formula, space group, system, method, remark, result
bixbyite In2O3, Ia-3, "B on In's site, C2-symmetric In site, charge +2, B relaxed off the site, no free-carrier scattering, 1e20 defects/cm³, 300 K, relaxation-time approximation", PBEsol (partly with r²SCAN force constants) + T-matrix and Boltzmann transport, the same calculation in r2SCAN missed its lab check on dopants that give free carriers; the defect's scattering is probably a little low, cut-off frequency below which phonon modes account for 50% of the lattice heat conduction 1.2 THz; phonon MFP at 50% thermal conductivity accumulation 190 nm
single Co adatom at an A step (with a square microfacet) of Re(0001), -, -, transition-state theory on PBEsol with r²SCAN+rVV10's prefactor, the same calculation in r2SCAN+rVV10 missed its lab check on barriers; functionals disagree on its spin, edge-diffusion jump rate per path along the base of the step at 25 °C 1e-05 s⁻¹; edge-diffusion jump rate per path along the base of the step at 100 °C 0.038 s⁻¹; edge-diffusion jump rate per path along the base of the step at 250 °C 430 s⁻¹; edge-diffusion jump rate per path along the base of the step at 400 °C 77000 s⁻¹
a shorted capacitor of polar (Pca21) HfO2 (001) between Si-ended NiSi2(001) electrodes, -, "8 cation planes thick, fluorite-type NiSi2 strained to fit the film, abrupt single-domain model, polarization counted from cubic fluorite", r²SCAN+rVV10, not checked against measurements; the electrode is strained by up to 6.7%; an electrode reconstructed, electric field in the film perpendicular to the interfaces (positive in the polarisation direction) -1.2 MV/cm
Si2CN4 (silicon carbodiimide nitride), Aea2, Ta in an interstitial position, r²SCAN, the spin is unsure; a lower state may be missing, number of unpaired electrons (q = +4) 1; number of unpaired electrons (q = +3) 0.0; number of unpaired electrons (q = +2) 1; number of unpaired electrons (q = +1) 0.0; number of unpaired electrons (q = 0) 1; number of unpaired electrons (q = -1) 0.0
W(110) with 10.6 Cl atoms per nm² coadsorbed with a pre-existing (2×1) half monolayer of O in three-fold hollow sites, -, "removal of one surface atom as WO2Cl2(g), cell area 1.13 nm²", RPBE//r²SCAN+rVV10, "not checked against measurements; a rebuilt layer, which a real surface needn't reach; an upper bound", "ΔE_rem (minimum over sites found, any ligands supplied by the surface) 1.15 eV"
pristine TiN (100) facet, -, "In atom (bonded to 3 Cl) of intact adsorbed InCl3, coverage = 0.86/nm2", r²SCAN ΔSCF on r²SCAN+rVV10 geometries, "its lab check passed, but had no case like this; partly dissociated, with a bond stretched by over 18%; its calibration, in a metal, may not carry over; a charge-transfer final state, so the main line may lie higher", "In 3d5/2 BE (vs. E_F, one-point calibration to experiment) 445.22 eV"
rutile germanium(IV) oxide, -, "missing O atom, M_tot = 0 μ_B at q = +2, M_tot = 1 μ_B at q = +1", DD-r²SCAN, "one charge is never the lowest (negative U); from an extrapolated curve; such barriers missed their lab check, and real ones can be far lower", "classical electron-capture energy barrier from the crossing of the configuration-coordinate curves, initial charge +2 0.02 eV; Marcus barrier for conduction-band electron capture by the +2 charge state 0.01 eV; Marcus barrier for hole capture in charge state +1 0.73 eV"
Pca2₁ Hf0.5Zr0.5O2 with 12.5% Gd on cation sites and 6.25% F on anion sites, -, "unstressed, one Hf14Zr14Gd4O60F4 SQS, uniform polarization inversion, SA-type oxygen displacement across the cation planes, Pbcm structure on the path", r²SCAN+rVV10, not checked against measurements, "polarization switching barrier 135.9 meV per formula unit; reaction energy of polarization switching, E_final − E_initial, without dopant rearrangement 1.8 meV per formula unit; P_sp (half the switching charge along c) 64.0 μC cm⁻²"
β-Si3N4, P63/m, "P on Si's site next to a vacancy of N, on the N site with 3 Si neighbours at a mean 1.74 Å, net spin 0 μB at charge 0 and 1 μB at charge -1", DD-r²SCAN, one charge is never the lowest (negative U); such values missed their lab check, "reorganization energy in charge state 0, from the optimized geometry of charge state -1 1.16 eV; electron–phonon coupling strength (Huang–Rhys factor) in charge state 0, from the geometry of charge state -1 20; effective vibrational energy ħΩ of the charge 0 state along the 0/-1 configuration coordinate 51 meV; reorganization energy in charge state -1, from the optimized geometry of charge state 0 1.06 eV; electron–phonon coupling strength (Huang–Rhys factor) in charge state -1, from the geometry of charge state 0 19; effective vibrational energy ħΩ of the charge -1 state along the 0/-1 configuration coordinate 50 meV"
"AlN(0001), with three F for every four top Al atoms, after replacing 4.0 N per nm² by 3 F each", -, "removal of one surface atom as AlF3(g), 1.00 nm² cell", r²SCAN+rVV10, "not checked against measurements; a rebuilt layer, which a real surface needn't reach; an upper bound; the polar slab has an unscreened field", "ΔE_rem (minimum over sites found, any ligands supplied by the surface) 3.40 eV"
monoclinic hafnium(IV) oxide, P21/c, "Cu-Zr pair (Cu(i)–Zr(Hf)), charge 0, spin 1/2, about C1 symmetry, nucleus: Cu with 3 O at 1.95 to 2.19 Å, 1 Zr at 2.55 Å and 3 Hf at 2.63 to 2.74 Å, part of the defect, 2.55 Å from the atom with the most spin", DD-PBE0 on HSE06 geometries, this charge is never the stable one, N↑ − N↓ in the atom's Voronoi cell 0.243 electrons
SiH2Cl–H bond-breaking step SiH3Cl* → SiH2Cl* + H* on Ni-terminated δ-Ni2Si(100) (b < a < c) with 5.7 Cl nm⁻² preadsorbed, -, A = 1.05 nm², optB88-vdW//rev-vdW-DF2, "the same calculation in rev-vdW-DF2 missed its lab check on clean surfaces' barriers; the layer rearranges into a higher form than its reference, and a lower one may exist; the barrier may be too high, as the path starts above the reactants' lowest state", transition-state energy relative to the adsorbed reactant 0.38 eV
gaseous Si(OH)(OMe)2, -, name: hydroxodimethoxosilicon, G0W0@ωB97X-D3(BJ)//ωB97X-D3(BJ), not checked against measurements, "negative of the energy of occupied level 7 relative to vacuum, counted from the highest, degenerate levels grouped 13.7 eV; negative of the energy of occupied level 8 relative to vacuum, counted from the highest, degenerate levels grouped 14.1 eV; negative of the energy of occupied level 9 relative to vacuum, counted from the highest, degenerate levels grouped 15.3 eV; negative of the energy of occupied level 10 relative to vacuum, counted from the highest, degenerate levels grouped 15.6 eV; negative of the energy of occupied level 11 relative to vacuum, counted from the highest, degenerate levels grouped 15.7 eV; negative of the energy of occupied level 12 relative to vacuum, counted from the highest, degenerate levels grouped 16.0 eV"
perovskite SrTiO3 with 4 Ba for Sr and 4 Zr for Ti in 8 formula units, -, "one quasi-random cell, stress-free, space group P1", r²SCAN+rVV10, not checked against measurements, mean distance between zirconium and its coordinating neighbours 2.081 Å; minimum first-shell bond length R_min of Zr 2.026 Å; effective number of nearest neighbors around Zr 5.9; largest Zr displacement magnitude u_max from ideal positions 0.06 Å; largest O displacement magnitude u_max from ideal positions 0.42 Å
bare (100)-oriented copper surface, -, "Si atom (in Cl5Si2; bonded to 3 Cl and Si) of reacted Si2Cl6 (split into Cl5Si2 (on Cu) and Cl (on Cu)), coverage = 0.99/nm2", r²SCAN ΔSCF on r²SCAN+rVV10 geometries, not checked against measurements; other products may be lower, "Si 2p3/2 CLS (reference: Si bonded to 3 Cl and Si in Si2Cl6 gas, adsorbate-free surface WF added) -2.34 eV; initial-state contribution to the Si 2p3/2 core-level shift relative to Si bonded to 3 Cl and Si in gas-phase Si2Cl6 (work function of the adsorbate-free surface added) -0.09 eV; final-state part of ΔBE(Si 2p3/2) vs. Si bonded to 3 Cl and Si in Si2Cl6(g) (work function Φ of the adsorbate-free surface added) -2.25 eV"
monoclinic-phase (001) HfO2 on top of a-SiO2, -, O atom (bonded to 1 Si at 1.59 Å and 1 Hf at 1.99 Å with an angle of 141°; 4.6 Å from the defect's centre; 1.3 Å into the amorphous SiO2 from the interface) at an O vacancy (charge -1; spin moment 1 μB; 0.6 Å into the amorphous SiO2 from the interface) in a stack, HSE, one small model of the interface, ground-state IAO charge of O -0.85 e